Compound; Space group; Case; Theory; Remark; Result
orthorhombic In4Co2Sc5; Pbam; (100) facet, 11.2 Å thick; SG4; -; density of states within about 0.2 eV of the Fermi level 0.713 states/eV per atom
HfCoNiGa; F-43m; -; r2SCAN+rVV10; -; "density of states within about 0.2 eV of the Fermi level 0.217 states/eV per atom; mean Fermi velocity 4.968 10⁵ m/s; spin polarisation near the Fermi level 50.81 %; largest spin moment on one atom 1.485 μB"
hexagonal InCu2Ba; P63/mmc; (10-10) facet, 11.7 Å thick; r2SCAN meta-GGA; doubtful; density of states within about 0.2 eV of the Fermi level 0.558 states/eV per atom
tetragonal GaRh2CaSi; I4mm; (100) facet, 8.2 Å thick; DFT (PBEsol); -; density of states within about 0.2 eV of the Fermi level 0.561 states/eV per atom